Calculated properties

- La4ScGa3O12 in P-1, on the lattice of La4AlGa3O12: B1WC theoretical smallest direct gap 6.203 eV
- ludlockite PbFe4As10O22: r2SCAN+rVV10 (remark: not the ground state) net magnetic moment 0.5 μB per atom